Computed values

| Crystal | Symmetry | Case | Theory | Result |
|---|---|---|---|---|
| Al5 Ga1 Pd3 Ru3 | Cmm2 | - | AM05 | electronic density of states near the Fermi level (within about 0.4 eV) 0.242 states/eV per atom |
| ordered Zr0.5Ti0.5N | Cm | - | r2SCAN | electronic density of states near the Fermi level (within about 0.4 eV) 0.391 states/eV per atom; total-energy difference E − E(ordered C2) -7.344 meV atom⁻¹ |
| Mo2 S8 Ta1 Ti1 | P-6m2 | +0.8% [1-100] uniaxial strain | r2SCAN+D3(BJ) | electronic density of states near the Fermi level (within about 0.4 eV) 0.293 states/eV per atom; strain-induced change in total energy 0.590 meV atom⁻¹; σ (uniaxial, tension positive) 1.473 GPa |
| Ni2 Se4 Si1 | Fd-3m | - | TPSS | electronic density of states near the Fermi level (within about 0.4 eV) 0.632 states/eV per atom |
| Ag1 Bi2 Pd9 | P4/mmm | - | r2SCAN+SOC | electronic density of states near the Fermi level (within about 0.4 eV) 0.617 states/eV per atom |
| Ni3 Ti1 | R-3m | - | OFR2 | electronic density of states near the Fermi level (within about 0.4 eV) 0.363 states/eV per atom |
| Li5 Mn1 Pt6 | Immm | collinear AFM, moments changing sign from one (110) plane to the next | PBEsol | electronic density of states near the Fermi level (within about 0.4 eV) 0.474 states/eV per atom; largest local spin magnetic moment μ_spin 3.411 Bohr magnetons; total energy relative to the ferromagnetically initialized calculation -6.81 meV per Mn atom |
| Fe1 N2 Zr4 | Cmcm | collinear AFM, moments changing sign from one (001) plane to the next | PBEsol | electronic density of states near the Fermi level (within about 0.4 eV) 0.553 states/eV per atom; spin polarization ratio near the Fermi energy -0.03 %; ΔE relative to the FM-initialized calculation 0.00 meV per Fe atom |